DFT results

r²SCAN shifted to the HSE06 gap run on Ca3AlN3 (P6_3/m, #176) finished: calculated absorption onset relative to the band gap = 0.43 eV, energy at which direct absorption first reaches 10 per micrometre = 2.92 eV, 589 nm absorption coefficient due to k-conserving transitions = 0.00 per μm, ideal solar conversion efficiency of a 0.5 micron thick PV cell without phonon-assisted absorption = 14.4 %
r²SCAN+rVV10 shifted to the HSE06 gap run on AgBiNpS4 (Imma) finished: calculated absorption onset relative to the band gap = 0.51 eV, energy at which direct absorption first reaches 10 per micrometre = 3.16 eV, 589 nm absorption coefficient due to k-conserving transitions = 0.55 per μm, ideal solar conversion efficiency of a 0.5 micron thick PV cell without phonon-assisted absorption = 15.8 %
r²SCAN+rVV10 shifted to the HSE06 gap run on FrRbTe5 (Cm, #8) finished: calculated absorption onset relative to the band gap = 0.26 eV, energy at which direct absorption first reaches 10 per micrometre = 1.34 eV, ideal solar conversion efficiency of a 0.5 micron thick PV cell without phonon-assisted absorption = 24.1 %
r²SCAN+rVV10 shifted to the HSE06 gap run on PtSe2Cl2 (C2/m) finished: calculated absorption onset relative to the band gap = 0.21 eV, energy at which direct absorption first reaches 10 per micrometre = 1.86 eV, ideal solar conversion efficiency of a 0.5 micron thick PV cell without phonon-assisted absorption = 24.1 %